Computed values

Q: What does CHGNet 0.3.0 (machine-learned potential) give for BaAg2SnS4 (I222) (shear strain of +6.75% between the [100] and [010] directions)?
A: The energy relative to the unstrained cell is 3.736 meV/atom and the shear stress is 0.638 GPa.